Simulation summary

Within hybrid DFT (HSE06), neutral V_Y in yttrium platinum arsenide (YPt₅As) in P4/mmm, tetragonal (28-atom supercell) is found to have an electronic DOS in a window of about ±0.4 eV centered on the Fermi energy of 0.238 states/eV per atom. Hf substituting for Zr (15-fold site) in Zr3AlC in Cmcm (1 in 18) was studied in r²SCAN+SOC, where its electronic DOS in a window of about ±0.4 eV centered on the Fermi energy equals 0.634 states/eV per atom. ZrTiCSe in P-6m2 was studied in HSE12s, where its electronic DOS in a window of about ±0.4 eV centered on the Fermi energy equals 0.230 states/eV per atom. zirconium platinum germanide (Zr₂PtGe₂) in C2/m, monoclinic was studied in DFT (LDA), where its electronic DOS in a window of about ±0.4 eV centered on the Fermi energy equals 0.483 states/eV per atom. VPt in P4/mmm was studied in r²SCAN-L, where its electronic DOS in a window of about ±0.4 eV centered on the Fermi energy equals 0.814 states/eV per atom. Within hybrid DFT (HSE06), Y6CSe5 in C2/m is found to have an electronic DOS in a window of about ±0.4 eV centered on the Fermi energy of 0.348 states/eV per atom. Within DFT (r2SCAN), Pb_In (site 2 of 3) in Cu-In-Sn compound Cu₄In₃Sn in Pmm2, orthorhombic (sublattice concentration 1/12) is found to have an electronic DOS in a window of about ±0.4 eV centered on the Fermi energy of 0.306 states/eV per atom. BaRu₂AsP in I4mm, tetragonal was studied in DFT-PBEsol, where its electronic DOS in a window of about ±0.4 eV centered on the Fermi energy equals 0.377 states/eV per atom. Within HISS, sudovikovite (platinum diselenide) is found to have an electronic DOS in a window of about ±0.4 eV centered on the Fermi energy of 0.085 states/eV per atom. Within hybrid DFT (HSE06), Cr_Fe (13-fold site) in ε-Fe₅Al₈ (sublattice concentration 1/10) is found to have an electronic DOS in a window of about ±0.4 eV centered on the Fermi energy of 0.274 states/eV per atom, a spin polarisation in the vicinity of the Fermi level of -0.53 % and a largest local magnetic moment (spin contribution) of 3.433 μ_B. In_Sr in strontium copper oxide (SrCu₂O₃) in Cmmm, orthorhombic (sublattice concentration 1/6) was studied in DFT (r2SCAN), where its electronic DOS in a window of about ±0.4 eV centered on the Fermi energy equals 0.310 states/eV per atom. Zn_Ga (site 4 of 9) in Ir-Ga compound Ir₂Ga₉ in Pc, monoclinic (sublattice concentration 1/36) was studied in DFT-PBEsol, where its electronic DOS in a window of about ±0.4 eV centered on the Fermi energy equals 0.229 states/eV per atom. Within hybrid DFT (HSE06), Al_Ge in Sc₄Ge₂O in I4/mmm, tetragonal (sublattice concentration 1/10) (remark: doubtful: the cells may differ in a second way, such as a distortion that only some of them made, so their differences needn't come from the stated change) is found to have an electronic DOS in a window of about ±0.4 eV centered on the Fermi energy of 0.615 states/eV per atom. Within rMS-RPBEl, a neutral Ca vacancy (next to 1 Al, 6 Ca and 7 Mg) in Ca6Mg5Al in C2/m (24-atom cell) is found to have an electronic DOS in a window of about ±0.4 eV centered on the Fermi energy of 0.718 states/eV per atom. W_Mo (site 1 of 4) in Ta-Mo compound TaMo₃ in P4/mmm, tetragonal (sublattice concentration 1/24) was studied in r²SCAN+SOC, where its electronic DOS in a window of about ±0.4 eV centered on the Fermi energy equals 0.497 states/eV per atom. Within hybrid DFT (HSE06), the Au-Cu compound Au₃Cu in C2/m, monoclinic is found to have an electronic DOS in a window of about ±0.4 eV centered on the Fermi energy of 0.244 states/eV per atom.